| crystal | symmetry | theory | 450 nm reflectance [%] | 550 nm reflectance [%] | 633 nm reflectance [%] | 650 nm reflectance [%] |
|---|---|---|---|---|---|---|
| Bi5Ga2In5 | C2/m | r2SCAN+rVV10 | 70 | 74 | 77 | 77 |
| Sr2MgPt3Zn4 | P-4m2 | r2SCAN | 52 | 64 | 66 | 65 |
| AlGaCu4TiSc | P4/mmm | r2SCAN | 42 | 38 | 47 | 48 |
| LaY2Cu3 | P4/mmm | r2SCAN | 47 | 41 | 50 | 52 |
| Pt3YB | P4mm | r2SCAN | 60 | 62 | 65 | 64 |
| AgPd2RhSc4 | R-3m | r2SCAN | 23 | 45 | 52 | 54 |
| Ag3Sr4Li | Pmm2 | r2SCAN | 61 | 64 | 72 | 73 |
| Zn10SrBa | Pmmm | r2SCAN | 70 | 67 | 62 | 62 |
| Pd9PtZn2 | P4/mmm | r2SCAN | 61 | 67 | 72 | 72 |
| SnNi2Ti2Sb | I-42d | r2SCAN | 52 | 51 | 50 | 50 |
| Ir6YB5 | C2/m | r2SCAN | 49 | 51 | 52 | 52 |
| PdNiMo | Imm2 | r2SCAN | 67 | 63 | 60 | 60 |
| Ni4HfSc3 | I4/mmm | r2SCAN | 37 | 35 | 35 | 36 |
| Sc6Rh5Cu | Immm | r2SCAN | 30 | 45 | 57 | 58 |
| TiNi3Te4 | P-43m | r2SCAN | 44 | 31 | 35 | 36 |
| RhY4Se2S | P2/m | r2SCAN | 35 | 33 | 24 | 23 |
| Pt4LaSi | Cmcm | r2SCAN | 52 | 54 | 54 | 54 |
| Pd2HoSi | Pnma | r2SCAN | 47 | 53 | 53 | 52 |
| AlAuPd6 | P4/mmm | r2SCAN | 57 | 61 | 64 | 65 |
| ScCuZn2 | F-43m | r2SCAN | 37 | 44 | 60 | 60 |
| Ir2SmB2 | Fddd | r2SCAN | 41 | 37 | 36 | 36 |
| In3Ag2PdY3 | P-62m | r2SCAN | 42 | 49 | 51 | 52 |
| IrW2Ta3 | P4/mmm | r2SCAN | 56 | 62 | 62 | 62 |
| RhCoCr2 | Pmmm | r2SCAN | 61 | 58 | 51 | 51 |